| crystal | case | method | remark | defect-induced initial-state ΔE$_B$(N 1s) for one atom at a distance of 2.8 Å from the defect center [eV] | defect-induced initial-state ΔE$_B$(Si 2p) for one atom at a distance of 3.0 Å from the defect center [eV] | change in N 1s binding energy on introducing the defect (initial-state model, 2-atom average for the lower-valued of 2 kinds of site 3.1 Å from the defect centre) [eV] | defect-induced N 1s core-level binding energy shift (initial-state approximation, single atom at 3.1 Å from the defect centre, higher-valued of 2 groups there) [eV] | defect-induced initial-state ΔE$_B$(N 1s) for one atom at a distance of 3.2 Å from the defect center [eV] | defect-induced initial-state ΔE$_B$(Si 2p) for one atom at a distance of 3.2 Å from the defect center [eV] |
|---|---|---|---|---|---|---|---|---|---|
| Si$_3$N$_4$ capped with SiO$_2$ | N vacancy (charge +1; 6.2 Å into the amorphous Si3N4 from the interface; nearest its centre are Si at 1.6 Å, Si at 1.7 Å and N at 2.4 Å) in a stack | PBEsol on HSE06 geometries | atoms' shifts narrowly missed their lab check; one small model of the interface | 0.44 | 0.36 | 0.41 | 0.52 | 0.12 | 0.49 |